P21/c monoclinic phase of ZrO2 with Al dopants at 12.5% of cation sites and charge-neutralizing O vacancies at 3.12% of sites, epitaxial constraint: polar phase (001), biaxial strain +2%, orientation of lowest energy for this phase, 1 SQS, Zr28Al4O62 / HSE06 on r²SCAN+rVV10 geometries (remark: not checked against measurements) / computed electronic band gap (counting any defect levels) 5.25 eV
bare wurtzite ZnO(10-10), ordered monolayer of the thiol C11H24OS (R-SH → RS* + H*, R = 11-hydroxyundecyl, H* on a surface anion) / rev-vdW-DF2 (remark: this kind of calculation missed its lab check) / grafting density σ with minimum energy per molecule (σ = 2.98, 3.98 or 4.47) 2.98 molecules/nm²
As2Se3 in non-crystalline form, reaction As-Se + H2 → As-H + H-Se of one molecule with one As-Se bond, activated complex for one scissile bond (2.67 Å, chosen for a low TS), attacked As center bound to 3 Se, leaving-group Se to 2 As at 108° to the scissile bond / r²SCAN+rVV10 (remark: a learned potential made the glass) / ν_imag (rest of the glass frozen) 300 cm-1 / As–Se distance for the scissile bond (attacked to departing atom) 4.00 Å / internuclear distance r between the target arsenic and the molecule's hydrogen atom that attacks it 1.92 Å / d(H_attacking–H_transferred) 0.85 Å / internuclear distance r from the migrating H to the leaving-group Se 1.93 Å
m-HfO2, complex of interstitial lithium and a strontium-on-hafnium substitution, most favourable atomic arrangement for each defect charge / r2SCAN meta-GGA (remark: not checked against measurements) / min eig(P_ij), elastic dipole tensor, q = -1, E_F − E_VBM = 0 (positive for expansion) 15.5 eV / middle principal elastic dipole moment at charge -1, Fermi level at VBM (sign convention: positive expands the crystal) 18.3 eV / largest principal value of the elastic dipole tensor in charge state -1 with the Fermi level at the VBM (positive for lattice expansion) 29.8 eV
the gas-phase protolysis WOCl3I + HI → WOCl2I2 + HCl / PW6B95-D3(BJ)//ωB97X-D3(BJ) (remark: the same calculation in ωB97M-V missed its lab check on transition metals' reaction enthalpies) / enthalpy change of the reaction at 298 K 3.2 kJ mol⁻¹
α-Al2O3 (R-3c), complex of interstitial copper and a magnesium-on-aluminum substitution, charge -1, spin 1/2, about C3 symmetry, nucleus: O with 4 Al at 1.85 to 1.98 Å, 3.39 Å from the atom with the most spin, mean of 3 alike / PBEsol on HSE06 geometries (remark: this charge is never the stable one) / ¹⁷O A_iso -12.6 MHz / electron–nuclear dipolar coupling constant T for ¹⁷O (A∥ = A_iso + 2T) -0.35 MHz / ¹⁷O NQCC 2.44 MHz / spin-up minus spin-down electron count in the atom's Voronoi cell 0.005 electrons
monoclinic Ga2O3, tantalum-on-gallium substitution, charge +1, spin 1/2, on the Ga site with 6 O at a mean 2.00 Å, about Cs symmetry, nucleus: O with 3 Ga at 1.89 to 2.08 Å and 1 Ta at 2.14 Å, 2.14 Å from the atom with the most spin, mean of 2 alike / r²SCAN on HSE06 geometries (remark: sensitive to the k-mesh) / ¹⁷O NQCC -2.34 MHz / spin-up minus spin-down electron count in the atom's Voronoi cell 0.038 electrons
Ruddlesden-Popper Sr5Ti4O13 with 1 Ti replaced by Hf per 2 formula units, relaxed to zero stress, space group P1, axes of the undistorted Ruddlesden-Popper cell, a ≤ b / GGA-PBEsol (remark: the same calculation in r2SCAN+rVV10 missed its lab check; functionals disagree on whether it's polar; the cell is polar, so this may be a frozen ferroelectric's response) / soft phonon frequency for polarization along a 37 cm-1 / frequency of the soft mode polarized along b 37 cm-1 / ω_soft (E ∥ c) 206 cm-1 / Δε_soft/ε_ion along a 0.13 / soft-mode share of the b-axis lattice permittivity 0.13 / fraction of the c-axis ionic permittivity due to the soft mode 0.19
non-crystalline In–Ga–Zn oxide with [In]:[Ga]:[Zn] = 2:3:1, In atom (bonded to 6 O; 2.66 Å from the defect) at interstitial H (charge -1; as a hydroxyl; nearest metals Ga at 2.5 Å, In at 2.7 Å, Ga at 2.9 Å, In at 2.9 Å and Ga at 3.1 Å) / HSE06 on r²SCAN geometries (remark: such values missed their lab check, which had only other elements; a learned potential made the glass; metals trap two of the electrons, and in HSE06 such forms are almost never as stable as charge +1) / ¹¹⁵In quadrupolar coupling constant C_Q -195 MHz
surface reaction CH3N(CH3)CH2CH(a) → N(CH3)2(a) + CH2CH(a) on NiSi(010) terminated by both Ni and Si atoms (cell with b < a < c) / harmonic transition-state theory on optB88-vdW//rev-vdW-DF2 (remark: the same calculation in rev-vdW-DF2 missed its lab check on barriers) / decadic logarithm of the forward rate coefficient in s⁻¹ at 200 °C 6.2 / decadic logarithm of the forward rate coefficient in s⁻¹ at 300 °C 7.6 / decadic logarithm of the forward rate coefficient in s⁻¹ at 400 °C 8.6 / log10 of the site-normalized backward rate constant in s⁻¹ at unit coverages, 300 °C 2.4
reaction of BBr3 with PH3 to form BBr2PH2 and HBr in the gas phase / PBE0-D3(BJ)//ωB97X-D3(BJ) / enthalpy change of the reaction at 298 K 40.5 kJ mol⁻¹
cubic W (Pm-3n), interstitial bromine (Br_i) diffusion / r²SCAN + harmonic transition-state theory (remark: not checked against measurements; the small cell strains the saddle, raising its energy; most of the impurity would be trapped at vacancies, so a measured diffusivity would be lower) / log₁₀ D (D in m²/s) at 100 °C -16.5 / log₁₀ D (D in m²/s) at 400 °C -11.9 / log₁₀ D (D in m²/s) at 800 °C -9.8 / activation energy for diffusion from the Arrhenius slope at 400 °C 0.77 eV / log10 of the diffusion pre-exponential factor D_0 (m²/s) at 400 °C -6.2
tetragonal ZrAl3 (I4/mmm), cleavage on the (001) plane, D0₂₃, asymmetric Al termination with 1 and 2 Al per surface cell on the two faces, cut spacing 2.14 Å / r2SCAN meta-GGA (remark: r2SCAN probably overstates the clean faces' magnetism) / unrelaxed separation energy at an opening displacement of 0.15 Å 0.077 J/m² / unrelaxed separation energy at an opening displacement of 0.3 Å 0.272 J/m² / unrelaxed separation energy at an opening displacement of 0.45 Å 0.540 J/m² / unrelaxed separation energy at an opening displacement of 0.6 Å 0.845 J/m² / unrelaxed separation energy at an opening displacement of 0.67 Å 0.992 J/m² / unrelaxed separation energy at an opening displacement of 0.8 Å 1.265 J/m²
(110) face of bare tantalum, ordered monolayer of the sulfonic acid C6H6O3S (R-SO3H → RSO3* + ½ H2, R = phenyl), 5.21 molecules/nm², 2 per cell / rev-vdW-DF2 (remark: this kind of calculation missed its lab check; such changes were mostly too negative; a packing with broken molecules is lower, so the layer may not last) / ΔΦ -2.82 eV
HfSiO4 (I41/amd), P on Si's site next to a vacancy of Si, charge 0, spin 1/2, about C1 symmetry, nucleus: Hf with 8 O at 1.96 to 2.41 Å, 3.18 Å from the atom with the most spin / HSE06 hybrid DFT (remark: the isotropic part lacks core polarization) / smallest-magnitude principal value of the ¹⁷⁷Hf hyperfine tensor -5.09 MHz / hafnium-177 hyperfine interaction tensor eigenvalue with the middle absolute value -5.25 MHz / hafnium-177 hyperfine interaction tensor eigenvalue farthest from zero -5.86 MHz
w-AlN, complex of a native nitrogen interstitial and a native nitrogen interstitial, charge -1, spin 1/2, about C1 symmetry, nucleus: N with 2 N at 1.33 to 1.43 Å and 2 Al at 1.80 to 2.04 Å, part of the defect, 1.33 Å from the atom with the most spin / r²SCAN on HSE06 geometries / quadrupolar coupling constant C_Q for nitrogen-14 4.21 MHz / spin-up minus spin-down electron count in the atom's Voronoi cell 0.207 electrons
cubic Y2O3 (Ia-3), Si on Y's site next to interstitial O, in its lowest form at each charge / HSE06 hybrid DFT (remark: not checked against measurements) / min eig(P_ij), elastic dipole tensor, q = -1, E_F − E_VBM = 0 (positive for expansion) -3.8 eV / middle principal elastic dipole moment at charge -1, Fermi level at VBM (sign convention: positive expands the crystal) -0.7 eV / largest principal value of the elastic dipole tensor in charge state -1 with the Fermi level at the VBM (positive for lattice expansion) 16.3 eV
bare Rh(111), reaction OMe* → H2C=O* + H* (ligand's decomposition on a metal; following MeOH → OMe* + H), 0.99 nm² cell / rev-vdW-DF2//r²SCAN+rVV10 (remark: its electronic state is in doubt; r2SCAN+rVV10's magnetism here may be an artefact) / energy barrier 0.59 eV / ΔE‡_rev 0.69 eV
individual Na atom on the (111) surface of Al / transition-state theory on r²SCAN+rVV10 (remark: this method missed its lab check on barriers; only a scale, as the barrier is under 3 kT) / adatom hop rate per path along the easy diffusion direction at 25 °C 6.9e+11 s⁻¹ / adatom hop rate per path along the easy diffusion direction at 100 °C 7.6e+11 s⁻¹ / adatom hop rate per path along the easy diffusion direction at 250 °C 8.3e+11 s⁻¹ / adatom hop rate per path along the easy diffusion direction at 400 °C 8.8e+11 s⁻¹
monoclinic ZrO2 (P2_1/c), complex of a native oxygen interstitial and a niobium-on-zirconium substitution, charge -2, spin 1/2, about C1 symmetry, nucleus: Zr with 7 O at 2.05 to 2.38 Å, 3.42 Å from the atom with the most spin / HSE06 hybrid DFT (remark: hardly checked against measurements for such a metal; the isotropic part is numerically unsure by about 3 MHz; the isotropic part lacks core polarization) / ⁹¹Zr Fermi contact term A_iso -5.65 MHz
amorphous In-Ga-Zn oxide (In:Ga:Zn = 5:1:6), O atom (bonded to 3 In and 1 Ga; 3.58 Å from the defect) at an O vacancy holding two H (charge 0; as two H on metals; the missing O was bonded to 1 In and 2 Zn; nearest metals Zn at 1.9 Å, In at 2.1 Å, Zn at 2.1 Å, Zn at 2.8 Å and Zn at 3.0 Å) / HSE06 on r²SCAN geometries (remark: such values missed their lab check; a learned potential made the glass; includes a lasting rearrangement of the glass) / electric quadrupole coupling constant C_Q of the O-17 nucleus -1.87 MHz
cubic Cu (Fm-3m), cleavage through a sheet of Al on Cu sites in the (111) plane, Al coverage 6.03 atoms nm⁻² or 1 per 3 primitive 1×1 cells, no net cell charge, cleavage through a 2.06 Å interlayer gap, Al on the relaxed free surface after separation / r2SCAN meta-GGA / QTAIM atomic charge q(Al) 1.36 e / nearest Al–Cu separation 2.53 Å / signed perpendicular distance Δz of Al above the outermost atom of the host 0.12 Å
cristobalite-like GeSe2 (I-42d), interstitial W / HSE06 hybrid DFT / shortest W–Se bond length, q = -3 2.45 Å / shortest W–Se bond length, q = -4 2.43 Å
c-Si, complex of interstitial chromium and indium at a substitutional site, charge +1, spin 2, about Cs symmetry, nucleus: In with 4 Si at 2.45 to 2.68 Å and 1 Cr at 2.61 Å, part of the defect, 2.61 Å from the atom with the most spin / PBEsol on HSE06 geometries (remark: rough, as it's sensitive to the k-mesh; the isotropic part lacks core polarization) / Fermi contact hyperfine parameter a of ¹¹⁵In 2.23 MHz / anisotropic ¹¹⁵In hyperfine interaction constant b (A∥ = a + 2b) -7.72 MHz
copper at the coincidence-lattice interface between Mo(110) and the Si-terminated (111) face of cubic 3C-SiC, solute occupying the most compressed Mo site, one per 0.84 nm², surface cells matched 6:5, rotated by 19.5°, SiC strained 2.3% and 0.2% / r2SCAN meta-GGA (remark: not checked against measurements; an idealized interface, with no sites tried inside the SiC) / segregation energy ΔE_seg from a bulk Mo substitutional site (negative if bound) -0.13 eV
Ge at the (11-22)[1-100] symmetric tilt grain boundary of hcp Ru, one segregated atom for every 0.95 nm² of boundary / GGA-PBEsol (remark: the same calculation in r2SCAN missed its lab check) / ΔE_seg for the most stable segregation site, bulk Ru substitutional reference (negative = attractive) -0.38 eV
zinc blende Zn0.67Mg0.33O with Zr on 2.08% of the cation sites and compensating vacancies on 2.08% of the cation sites, stress-free, one quasi-random Zn30Mg16ZrO48 cell / GGA-PBEsol (remark: not checked against measurements) / relative energy with respect to the wurtzite phase 38.3 meV per formula unit
near-interface Si2O≡Si• center with added S in HfO2/Si(001), at a depth of 0.5 Å in Si, measured from interface 1 between its upper (001) face and HfO2 / r2SCAN meta-GGA (remark: one site in one model; shallow levels aren't counted; a lower structure may be missing; the passivant also bonds to other atoms; the defect moves or rebonds away from this site) / stable defect charge at E_F − E_V = 0, with E_V that of Si 1 e / stable charge state with the Fermi level at the conduction band minimum of Si -1 e
non-crystalline In–Ga–Zn oxide with [In]:[Ga]:[Zn] = 4:2:3, O atom (bonded to 1 In, 1 Ga and 1 Zn; 3.23 Å from the defect) at an O vacancy with one H 3.7 Å away (charge -1; as H on metal; the missing O was bonded to 1 In, 1 Ga and 2 Zn; the metals nearest to the vacant site are Zn at 1.6 Å, In at 2.0 Å, In at 2.2 Å, Zn at 2.3 Å and Ga at 3.0 Å) / r2SCAN meta-GGA (remark: not checked against measurements; a learned potential made the glass; it may ionize in a larger cell; metals trap two of the electrons, and in HSE06 such forms are almost never as stable as charge +1; without the cell's charged background, about 0.2 eV higher per unit of positive charge; with the core hole its sign may differ) / initial-state O 1s core-level binding energy shift relative to the O average in the defect-free film -0.33 eV / ΔE_B(O 1s, initial state) with respect to the same site in the defect-free cell 0.17 eV
splitting of adsorbed O2 into 2 adsorbed oxygen atoms on the iridium (111) surface carrying 7.8 CO species per square nanometer, surface cell area 1.03 nm² / r²SCAN+rVV10//rev-vdW-DF2 (remark: not checked against measurements) / reaction energy with each species adsorbed separately -2.33 eV
Si30C10O55H30 model of organosilicate glass (SiCOH) with a methyl-to-silicon ratio of 1:3, reaction Si-CH3 + CH3OH → Si-OCH3 + CH4 of one molecule with one Si-CH3 bond, for the bond with the lowest-lying transition state identified / r²SCAN on r²SCAN+rVV10 geometries (remark: barely checked against measurements; the glass is a bond-switching model; probably about 0.2 eV too low, to judge by coupled cluster on molecules) / barrier height from the molecule's lowest-energy configuration adjacent to the bond 1.79 eV
monoclinic Al7BN8 (Cm), interstitial gold, ordered phase of the alloy / r2SCAN meta-GGA (remark: the spin is unsure; a lower state may be missing) / unpaired-electron count n_unp at a net charge of +2 1 / unpaired-electron count n_unp at a net charge of +1 0.0 / unpaired-electron count n_unp at a net charge of -1 0.0 / unpaired-electron count n_unp at a net charge of -2 1 / unpaired-electron count n_unp at a net charge of -3 0.0 / Au site-projected magnetic moment inside the PAW augmentation sphere, defect charge +2 0.23 μ_B